Computed values

We ran MACE-MPA-0 (machine-learned potential) on InPtHf (space group P-62m, #189) and found that its lowest optical phonon at the zone centre (negative if imaginary) is 57.02 cm⁻¹.
We ran SevenNet-l3i5 (machine-learned potential) on CuCd5O6 (space group P31m, #157) and found that its lowest optical phonon at the zone centre (negative if imaginary) is 55.21 cm⁻¹.